* polar orthorhombic (Pca21) HfO2 with Mn on 3.12% of the cation sites and compensating vacancies on 1.56% of the O sites, stress-free, one quasi-random Hf31MnO63 cell: r²SCAN+rVV10 (remark: not checked against measurements) lattice constant a 5.227 Å, lattice constant b 5.015 Å, lattice constant c 5.056 Å